compound  space group  functional  E_surf [J/m²]
CoN(331) surface  F-43m  r2SCAN  1.51